Computed values

At the DFT-r2SCAN level, LuCoC [P42/mmc] shows an ω_p of 1.18 eV, an rms electron group velocity at E_F of 1.56 ×10⁵ m/s, a λ × ρ_0 of 57.8 ×10⁻¹⁶ Ω m², a minimum plasma energy ħω_p of 1.16 eV, an ω_p,max of 1.20 eV and a ρ_0λ along the best axis of 53.3 ×10⁻¹⁶ Ω m². When Ni2Si (Pnma) is measured, the plasma energy is 2.4 eV (optical). According to DFT-r2SCAN, dinickel silicide [Cmcm] has an ω_p of 4.27 eV, an rms electron group velocity at E_F of 3.60 ×10⁵ m/s, a λ × ρ_0 of 11.4 ×10⁻¹⁶ Ω m², a minimum plasma energy ħω_p of 3.55 eV, an ω_p,max of 4.61 eV and a ρ_0λ along the best axis of 10.5 ×10⁻¹⁶ Ω m². At the DFT-r2SCAN level, Hf4PSe5 [C2/m] shows an ω_p of 2.74 eV, an rms electron group velocity at E_F of 4.86 ×10⁵ m/s, a λ × ρ_0 of 34.2 ×10⁻¹⁶ Ω m², a minimum plasma energy ħω_p of 1.52 eV, an ω_p,max of 3.81 eV and a ρ_0λ along the best axis of 18.5 ×10⁻¹⁶ Ω m². At the r²SCAN+rVV10 level, CuAuTe2 [I-42d] shows an ω_p of 4.64 eV, an rms electron group velocity at E_F of 5.69 ×10⁵ m/s, a λ × ρ_0 of 14.5 ×10⁻¹⁶ Ω m², a minimum plasma energy ħω_p of 4.52 eV, an ω_p,max of 4.86 eV and a ρ_0λ along the best axis of 13.9 ×10⁻¹⁶ Ω m². At the DFT-r2SCAN level, TiAu4Al [Cmmm] shows an ω_p of 3.50 eV, an rms electron group velocity at E_F of 6.07 ×10⁵ m/s, a λ × ρ_0 of 26.2 ×10⁻¹⁶ Ω m², a minimum plasma energy ħω_p of 3.00 eV, an ω_p,max of 3.92 eV and a ρ_0λ along the best axis of 23.1 ×10⁻¹⁶ Ω m². According to DFT-r2SCAN, Sr2Cu4AuSb3 [P-4m2] has an ω_p of 3.77 eV, an rms electron group velocity at E_F of 6.80 ×10⁵ m/s, a λ × ρ_0 of 26.0 ×10⁻¹⁶ Ω m², a minimum plasma energy ħω_p of 2.12 eV, an ω_p,max of 4.37 eV and a ρ_0λ along the best axis of 20.2 ×10⁻¹⁶ Ω m². According to DFT-r2SCAN, V2AuN [R-3m] has an ω_p of 3.57 eV, an rms electron group velocity at E_F of 3.82 ×10⁵ m/s, a λ × ρ_0 of 15.2 ×10⁻¹⁶ Ω m², a minimum plasma energy ħω_p of 2.79 eV, an ω_p,max of 3.91 eV and a ρ_0λ along the best axis of 12.1 ×10⁻¹⁶ Ω m². According to DFT-r2SCAN, Sr2Cu3Al6 [P-62m] has an ω_p of 3.84 eV, an rms electron group velocity at E_F of 5.69 ×10⁵ m/s, a λ × ρ_0 of 20.5 ×10⁻¹⁶ Ω m², a minimum plasma energy ħω_p of 3.03 eV, an ω_p,max of 5.08 eV and a ρ_0λ along the best axis of 11.6 ×10⁻¹⁶ Ω m². According to DFT-r2SCAN, SrPt5As2 [Immm] has an ω_p of 3.07 eV, an rms electron group velocity at E_F of 3.17 ×10⁵ m/s, a λ × ρ_0 of 18.6 ×10⁻¹⁶ Ω m², a minimum plasma energy ħω_p of 2.91 eV, an ω_p,max of 3.35 eV and a ρ_0λ along the best axis of 16.7 ×10⁻¹⁶ Ω m². At the DFT-r2SCAN level, CaRu2PN [Cmcm] shows an ω_p of 3.84 eV, an rms electron group velocity at E_F of 4.90 ×10⁵ m/s, a λ × ρ_0 of 16.9 ×10⁻¹⁶ Ω m², a minimum plasma energy ħω_p of 3.02 eV, an ω_p,max of 4.32 eV and a ρ_0λ along the best axis of 13.8 ×10⁻¹⁶ Ω m². At the DFT-r2SCAN level, Fe2Ni5Ga [Fmmm] shows an ω_p of 5.36 eV, an rms electron group velocity at E_F of 4.59 ×10⁵ m/s, a λ × ρ_0 of 9.85 ×10⁻¹⁶ Ω m², a minimum plasma energy ħω_p of 4.87 eV, an ω_p,max of 5.74 eV and a ρ_0λ along the best axis of 8.24 ×10⁻¹⁶ Ω m². According to DFT-r2SCAN, MgFeCoP2 [I-4m2] has an ω_p of 3.62 eV, an rms electron group velocity at E_F of 4.63 ×10⁵ m/s, a λ × ρ_0 of 17.7 ×10⁻¹⁶ Ω m², a minimum plasma energy ħω_p of 3.56 eV, an ω_p,max of 3.74 eV and a ρ_0λ along the best axis of 16.4 ×10⁻¹⁶ Ω m². At the DFT-r2SCAN level, Ca3MgGa2 [P4/mmm] shows an ω_p of 5.03 eV, an rms electron group velocity at E_F of 7.01 ×10⁵ m/s, a λ × ρ_0 of 14.5 ×10⁻¹⁶ Ω m², a minimum plasma energy ħω_p of 4.60 eV, an ω_p,max of 5.23 eV and a ρ_0λ along the best axis of 13.6 ×10⁻¹⁶ Ω m². At the DFT-r2SCAN level, HfTiGe [P-62m] shows an ω_p of 2.73 eV, an rms electron group velocity at E_F of 3.40 ×10⁵ m/s, a λ × ρ_0 of 23.0 ×10⁻¹⁶ Ω m², a minimum plasma energy ħω_p of 1.76 eV, an ω_p,max of 4.03 eV and a ρ_0λ along the best axis of 10.4 ×10⁻¹⁶ Ω m². According to DFT-r2SCAN, Sr2Mg2Pt [C2/c] has an ω_p of 2.83 eV, an rms electron group velocity at E_F of 3.67 ×10⁵ m/s, a λ × ρ_0 of 25.0 ×10⁻¹⁶ Ω m², a minimum plasma energy ħω_p of 2.34 eV, an ω_p,max of 3.33 eV and a ρ_0λ along the best axis of 19.8 ×10⁻¹⁶ Ω m². At the r²SCAN+rVV10 level, SrSn2Te4 [Cmcm] shows an ω_p of 0.57 eV, an rms electron group velocity at E_F of 2.78 ×10⁵ m/s, a λ × ρ_0 of 472 ×10⁻¹⁶ Ω m², a minimum plasma energy ħω_p of 0.36 eV, an ω_p,max of 0.83 eV and a ρ_0λ along the best axis of 240 ×10⁻¹⁶ Ω m².